{"formula": "thermal ALD of CuAl2 on Al/Cu-terminated θ-CuAl2(101) from Cu(hfac)2, then Al(CH3)2Cl, then H2", "case": "doses: 10 Pa for 2 s then 100 Pa for 10 s then 100 Pa for 10 s, with 5 s purges, hfac: hexafluoroacetylacetonate", "xc": "a mean-field microkinetic model on optB88-vdW//rev-vdW-DF2 (worse than guessing on published processes)", "remark": "this model missed its lab check; the precursor already loosens a ligand as it lands; the model has no sink for the precursor's carbon, so any that stays limits growth; some by-products' volatility is assumed; saturation is unsure, as dense layers rebuild the surface; no growth of CuAl2, with solid Al2O3 favoured; that may be false, as this functional puts deposition too far uphill; not yet steady", "net Al growth per cycle (400 °C) [atoms/nm²]": 0.00, "net Cu growth per cycle (400 °C) [atoms/nm²]": 0.012}
{"formula": "thermal ALD of Ni2Al3 on Al-terminated Ni2Al3(10-11) from NiCp(NO), then Al(C2H5)3", "case": "doses: 10 Pa for 2 s then 100 Pa for 10 s, with 5 s purges", "xc": "a mean-field microkinetic model on r2SCAN+rVV10//rev-vdW-DF2 (worse than guessing on published processes)", "remark": "this model missed its lab check; growth from the precursor alone may be false; the model has no sink for the precursor's carbon, so any that stays limits growth; no growth of Ni2Al3, with solid C favoured; that may be false, as this functional puts deposition too far uphill; the co-reactant alone keeps depositing its own metal", "net Al growth per cycle (300 °C) [atoms/nm²]": 0.00, "net Ni growth per cycle (300 °C) [atoms/nm²]": 0.00, "net Al growth per cycle (400 °C) [atoms/nm²]": 0.00, "net Ni growth per cycle (400 °C) [atoms/nm²]": 0.00}
{"formula": "thermal ALD of TiAl on Al-terminated γ-TiAl(110) from TiCpCl3, then AlCl3, then H2", "case": "doses: 10 Pa for 2 s then 100 Pa for 10 s then 100 Pa for 10 s, with 5 s purges", "xc": "a mean-field microkinetic model on rev-vdW-DF2 (worse than guessing on published processes)", "remark": "this model missed its lab check; the model has no sink for the precursor's carbon, so any that stays limits growth; saturation is unsure, as dense layers rebuild the surface; no growth of TiAl, with solid TiC favoured; that may be false, as this functional puts deposition too far uphill", "net Al growth per cycle (200 °C) [atoms/nm²]": -0.0092, "net Ti growth per cycle (200 °C) [atoms/nm²]": -0.0096}
{"formula": "thermally driven ALD of RuAl by alternating exposure of the mixed aluminum/ruthenium-terminated RuAl(110) surface to RuO₄ and then Al(CH₃CH(CH₂)CH₃)3", "case": "doses: 10 Pa for 2 s then 100 Pa for 10 s, with 5 s purges", "xc": "a mean-field microkinetic model on rev-vdW-DF2 (worse than guessing on published processes)", "remark": "this model missed its lab check; saturation is unsure, as dense layers rebuild the surface; no growth of RuAl, with solid Al2O3 favoured; that may be false, as this functional puts deposition too far uphill", "net Al growth per cycle (400 °C) [atoms/nm²]": 0.00, "net Ru growth per cycle (400 °C) [atoms/nm²]": 0.00}
{"formula": "Ni(EtCp)2/Al(CH₃)₃ thermal ALD of NiAl on Al-terminated NiAl(100)", "case": "doses: 10 Pa for 2 s then 100 Pa for 10 s, with 5 s purges", "xc": "a mean-field microkinetic model on r2SCAN+rVV10//rev-vdW-DF2 (worse than guessing on published processes)", "remark": "this model missed its lab check; the model has no sink for the precursor's carbon, so any that stays limits growth; saturation is unsure, as dense layers rebuild the surface; no growth of NiAl, with solid C favoured; that may be false, as this functional puts deposition too far uphill; not yet steady", "net Al growth per cycle (200 °C) [atoms/nm²]": 0.013, "net Ni growth per cycle (200 °C) [atoms/nm²]": 0.00}